Computed values

Crystal & Symmetry & Method & Theoretical smallest direct gap [eV] \\
\hline
Cl$_4$Cs$_2$Pb & C2/m, No. 12 & PBE0 & 5.200 \\